At the r2SCAN+U level, Ba2MnTiO6 [Fm-3m] shows a bulk modulus of 176 GPa.